Simulation summary

alpha-quartz silica, aluminum atom occupying a silicon lattice site paired with the copper interstitial, charge +1, spin 1/2, about C1 symmetry, nucleus: Al with 4 O at 1.67 to 1.81 Å, part of the defect, 2.73 Å from the atom with the most spin; DD-PBE0 on HSE06 geometries (remark: the sign means little, as η is near 1); aluminum-27 nuclear quadrupole coupling eQV_zz/h: -14.6 MHz